r2SCAN+rVV10 gives polar orthorhombic (Pca21) HfO2 with Sr on 6.25% of the cation sites and compensating vacancies on 3.12% of the O sites (stress-free, one quasi-random Hf30Sr2O62 cell, uniform polarization reversal with the polar and spacer layers swapping roles) (remark: this method missed its lab check; real films switch at far lower fields) an intrinsic coercive field from the path's steepest slope (forward) of 8.2 MV/cm and an intrinsic coercive field from the path's steepest slope (backward) of 4.6 MV/cm.
rev-vdW-DF2 gives cyclo-CH2CH2CH2CHCH_ads at the Al/Co-terminated CoAl(110) surface (remark: this method missed its lab check on binding energies) a harmonic free energy of adsorption at 10 Pa (200 °C) of -0.06 eV, a harmonic free energy of adsorption at 10 Pa (300 °C) of 0.22 eV and a harmonic free energy of adsorption at 10 Pa (400 °C) of 0.50 eV.
ωB97M-V//ωB97X-D3(BJ) gives the gas-phase dissociation TaHF⁺ → TaH⁺ + F (remark: not checked against measurements) a dissociation energy at 0 K of 6.08 eV.
RPBE gives an S atom in an interstitial site of the asymmetric 70° (10 -6 -4 1)/(8 -6 -2 -9) GB in hcp Ru (stability rank 55 (of 76 sites, from the most stable down) by ML interatomic potential, 0.99 solute atoms per nm² of area) (remark: not checked against measurements) a segregation energy from its most stable site in bulk Ru (negative if bound) of -0.94 eV.
HSE06-D3//r2SCAN+rVV10 predicts that SOCl2 adsorbed on H-terminated Si(100)-(2×1) with one H per dimer atom (0.85 intact molecules per nm²) (remark: not checked against measurements; at best metastable, as a reacted form is lower in r2SCAN+rVV10) has an adsorption energy (negative if bound) of -0.43 eV.
r2SCAN+rVV10 predicts that butanethiol adsorbed on bare Ir(111) (1.02 nm² cell) has a molecular adsorption energy (negative if bound) of -1.95 eV.
r2SCAN + transition-state theory with r2SCAN vibrations predicts that a vacant silicon site in RhSi (space group Pnma) (remark: this method missed its lab check on diffusion in compounds) has a log10 of the defect's own diffusion coefficient in cm²/s at 300 °C (along b) of -10.1.
transition-state theory on ωB97M-V//r2SCAN+rVV10 predicts that isopropanol adsorbed on a-Si3N4 with 4.3 NH2/nm² and 4.3 NH/nm² (1.16 nm² slab cell, gas phase at 10 Pa) (remark: not checked against measurements; one patch of a glass that a learned potential made; the slab has a lower form) has a log10 of the equilibrium fractional coverage by the intact molecule, ignoring reactions (250 °C) of -4.9.
HSE06 predicts that S on Pt's site in free-standing monolayer 1T-PtS2 (remark: the defect holds the carrier little better than the perfect sheet does; such values missed their lab check) has a transition level above valence band (+2/+1) of -0.32 eV, a transition level below conduction band (+2/+1) of 3.01 eV and a transition level relative to the vacuum level (+2/+1) of -7.34 eV.
r2SCAN-D4//ωB97X-D3(BJ) gives the gas-phase ion-pair formation e⁻ + TiCpCl → TiCl⁺ + Cp⁻ + e⁻ (remark: not checked against measurements) a thermochemical threshold energy at 0 K of 9.93 eV.
DLPNO-CCSD(T)/CBS//B3LYP-D4 plus ωB97M-V/SMD solvation with no outer waters predicts that the aqueous equilibrium [Y(H2O)8]³⁺ + Cl⁻ ⇌ [YCl(H2O)7]²⁺ + H2O (remark: the same calculation in ωB97M-V/SMD missed its lab check; the method's mean absolute error on like measurements is 9.5 log units) has a log10 of the binding constant at 25 °C of 7.2.
optB88-vdW//rev-vdW-DF2 predicts that C2H5 adsorbed on the Si-terminated NbSi2(10-12) surface (remark: the same calculation in rev-vdW-DF2 missed its lab check) has a formation energy (against CH4(g) and H2(g)) of 0.53 eV.
r2SCAN + Landauer transport gives S at the Σ13(510)[001] symmetric tilt GB in bcc Mo (interstitial dopant, areal concentration 3.95×10¹⁸ m⁻²) (remark: this method missed its lab check on pure metals' clean boundaries; may not be converged) a specific resistance added to the clean boundary's of 0.403 fΩ m², a specific resistance of 0.991 fΩ m², a mean electron reflection probability of 55.0 % and a Landauer conductance per area of 0.5555 ×10¹⁵ S/m².
r2SCAN predicts that an O atom (bonded to 2 In and 2 Ga; 3.90 Å from the defect) at an O vacancy holding one H (charge +1; as H on metal; the missing O was bonded to 3 In; nearest metals In at 2.0 Å, In at 2.2 Å, In at 2.5 Å, Ga at 3.4 Å and In at 3.4 Å) in amorphous In-Ga oxide (In:Ga = 1:1) (remark: such values missed their lab check; a learned potential made the glass) has a quadrupole coupling C_Q of ¹⁷O of -2.96 MHz and a field-gradient asymmetry η of 0.85.
B3LYP-D4/C-PCM predicts that the second transition state in the aqueous cleavage of the Ge-S bond of Ge(OH)3-SGeH3 (a cluster model of sulfur-passivated germanium) by H2O2 (keeping its O-O bond) (3 further explicit waters, etchant at 1 mol/L, associative path; at this point: H transfer) has a Ge-S distance (bond to the leaving group) of 2.454 Å and a magnitude of the imaginary frequency of 331 cm-1.
transition-state theory on RPBE with r2SCAN+rVV10's prefactor predicts that a single Cu adatom on the Rh(100) surface (remark: the same calculation in r2SCAN+rVV10 missed its lab check on barriers) has a rate per path of hopping in the easiest direction (25 °C) of 3200 s⁻¹, a rate per path of hopping in the easiest direction (100 °C) of 210000 s⁻¹, a rate per path of hopping in the easiest direction (250 °C) of 2.4e+07 s⁻¹ and a rate per path of hopping in the easiest direction (400 °C) of 3.4e+08 s⁻¹.
transition-state theory on rev-vdW-DF2//r2SCAN+rVV10 predicts that the reaction SiMe3(NMe2) → C5H14NSi* + H* (by C-H scission; SiMe3(NMe2) = (dimethylamino)trimethylsilane) on pristine Cu(111) (0.88 nm² slab cell, gas phase at 10 Pa) (remark: this method missed its lab check on sticking probabilities; assumes that the H is carried off) has a log10 of the net rate per site in s⁻¹, ignoring competing reactions (150 °C) of -2.3, a log10 of the net rate per site in s⁻¹, ignoring competing reactions (250 °C) of -2.0, a log10 of the net rate per site in s⁻¹, ignoring competing reactions (350 °C) of -1.8 and a log10 of the net rate per site in s⁻¹, ignoring competing reactions (450 °C) of -1.6.
RPBE//r2SCAN+rVV10 gives a rearranged form of amorphous HfO2 with F, after adsorbing 0.8 HF per nm² (1.20 nm² cell) (remark: one patch of a glass that a learned potential made) a shift of the vacuum level from the unmodified surface (against the potential deep in the slab) of -0.24 eV.
r2SCAN+rVV10 gives the reaction Mg-O + H2O → Mg-OH + H-O of one molecule with one Mg-O bond in non-crystalline MgAl2O4 (at one 2.2 Å bond picked as typical, with the attacked Mg bonded to 5 O, and the leaving O to 2 Al and 2 Mg at angles of 90°, 95° and 106° to the bond, at the transition state) (remark: a learned potential made the glass; other bonds change too) a Bader charge of the attacked Mg of 1.68 e, a Bader charge of the leaving O of -1.63 e, a Bader charge of the molecule's O of -1.41 e and a Bader charge of the transferred H of 0.60 e.
r2SCAN+rVV10 predicts that a wurtzite-structured Ga0.67Sc0.33N(0001) thin film with nitrogen-terminated WN(0001) top and bottom electrodes shorted together (abrupt-interface single-domain slab with 8 cation planes, minority cations forming ordered zigzag chains, film lattice imposed in plane on NiAs-type WN) (remark: not checked against measurements) has a mean out-of-plane polar cation-anion offset in the bulk of 0.58 Å.
PBEsol gives wurtzite Al0.67Sc0.33N with Be on 4.17% of the cation sites and O on 4.17% of the anion sites (unstressed, one Al30Sc16Be2N46O2 SQS, +P to −P along the lowest unconstrained path located, 48 f.u. switched) (remark: not checked against measurements) a switching barrier of 55.0 meV per formula unit.
HSE06 ΔSCF on r2SCAN geometries gives a Ga atom (neighbours O at 1.86, 1.87, 1.91, 1.92 and 2.18 Å; nearest metal Zn at 2.85 Å; 2.5 Å from the defect) at interstitial H (charge +1; as a hydroxyl; nearest metals Zn at 2.4 Å, Ga at 2.5 Å, In at 2.6 Å, In at 2.7 Å and In at 2.7 Å) in amorphous In-Ga-Zn oxide (In:Ga:Zn = 2:1:1) (remark: not checked against measurements; a learned potential made the glass; without the cell's charged background, about 0.2 eV higher per unit of positive charge) a core-level Ga 2p binding-energy shift (relative to its element's mean in the defect-free film) of 0.08 eV.
HSE06 on r2SCAN geometries gives an O atom (bonded to 3 Zn; 3.95 Å from the defect) at interstitial H (charge +1; as a hydroxyl; nearest metals Zn at 2.5 Å, Zn at 2.5 Å, Zn at 2.7 Å, Zn at 2.9 Å and Zn at 3.2 Å) in amorphous Ga-Zn oxide (Ga:Zn = 1:2) (remark: such values missed their lab check; a learned potential made the glass; includes a lasting rearrangement of the glass) a quadrupole coupling C_Q of ¹⁷O of 4.05 MHz.
LDA gives ZrO2 + 6.25 at.% Y (cation basis), orthorhombic Pbca, antipolar, with 1.56% of O sites empty to balance the dopant charge (epitaxial constraint: polar phase (001), biaxial strain -2%, orientation of lowest energy for this phase, 1 SQS, Zr30Y2O63) (remark: not checked against measurements) a shortest edge of the pseudocubic cell of 4.931 Å, a middle edge of the pseudocubic cell of 5.116 Å and a longest edge of the pseudocubic cell of 5.232 Å.
binary-encounter-Bethe (BEB) theory on Hartree-Fock orbitals with an ωB97M-V threshold predicts that gaseous Ir(thd)(CO) (name: carbonyl(2,2,6,6-tetramethyl-3,5-heptanedionato)iridium) (remark: not checked against measurements; Hartree-Fock's electronic state may differ from DFT's) has a total electron-impact ionization cross section at 8 eV of 0.130 Å², a total electron-impact ionization cross section at 10 eV of 0.724 Å², a total electron-impact ionization cross section at 12 eV of 1.88 Å², a total electron-impact ionization cross section at 15 eV of 4.56 Å², a total electron-impact ionization cross section at 20 eV of 11.8 Å² and a total electron-impact ionization cross section at 30 eV of 23.6 Å².
rev-vdW-DF2 gives the reaction CHNH2* → NH2* + CH* on Si/Ti-terminated C54-TiSi2(131) (axes a < b < c) (remark: this method missed its lab check) an activation barrier from the adsorbed reactant of 0.78 eV.
r2SCAN+rVV10 predicts that a single NbOBr2 sheet adopting the NbOI2 crystal structure (at +4% strain along the halogen-bridged axis with the other axis held, relaxed from a polar start) (remark: not checked against measurements) has a 2D stress along the metal-oxygen chain axis (positive if tensile) of 0.24 N/m and a 2D stress along the halogen-bridged axis (positive if tensile) of 2.67 N/m.
HSE06-D3(BJ)//r2SCAN+rVV10 gives the reaction SiH2Cl* → SiHCl* + H* (decomposition of an adsorbed fragment; the group's H moves to a surface Si atom that is three or more bonds from its site, and its Si atom bonds to a surface Si atom that is two bonds from its site) at the two atoms of one dimer (Si-SiH2Cl and Si-Cl) on otherwise clean Si(001)-(2×1) with one subsurface C atom directly below the reaction site (in-plane supercell area 2.36 nm²) (remark: not checked against measurements; other bonds change too) a reaction energy of -1.10 eV.
rev-vdW-DF2 gives solid SbCl5 (molecular crystal, space group C2221) (remark: this method missed its lab check on differences between like compounds; this functional's sublimation energies depend on the pseudopotentials) a static sublimation energy (no vibrations) of 62.0 kJ/mol, a sublimation enthalpy at 298 K of 57.1 kJ/mol, an energy to separate the crystal into unrelaxed molecules of 62.2 kJ/mol and an energy change of a free molecule on relaxing from its shape in the crystal of -0.2 kJ/mol.
HSE06 on r2SCAN geometries predicts that an O atom (neighbours Ga at 1.83 Å (which has 4 O), Zn at 1.88 Å (3 O), Zn at 2.02 Å (4 O); 2.81 Å from the defect) at an O vacancy (charge +1; the missing O was bonded to 2 Ga and 1 Zn; nearest metals Zn at 1.5 Å, Ga at 1.8 Å, Ga at 3.0 Å, Ga at 3.1 Å and Ga at 3.3 Å) in amorphous Ga-Zn mixed oxide with a molar Ga-to-Zn ratio of 1:1 (remark: a learned potential made the glass; this form is never the stable one in HSE06) has a net s spin on the atom (in its PAW sphere) of 0.011 electrons and a net p spin on the atom (in its PAW sphere) of 0.090 electrons.
HSE06 gives interstitial O next to interstitial O in monoclinic ZrO2 (space group P21/c) (charge +1, spin 1/2, about C1 symmetry, nucleus: Zr with 8 O at 2.05 to 2.83 Å, 2.83 Å from the atom with the most spin) (remark: the isotropic part is numerically unsure by about 3 MHz; the isotropic part lacks core polarization) a principal ⁹¹Zr hyperfine value (smallest in size) of -1.85 MHz, a principal ⁹¹Zr hyperfine value (middle in size) of -2.76 MHz and a principal ⁹¹Zr hyperfine value (largest in size) of -9.57 MHz.
RPBE//PBE0-D3(BJ) gives the gas-phase reaction Al(N(CH3)2)2(dmap) → Al(N(CH3)2)2 + dmap (dmap: 1-dimethylamino-2-propoxide) (remark: not checked against measurements) a reaction enthalpy at 298 K of 417.7 kJ/mol.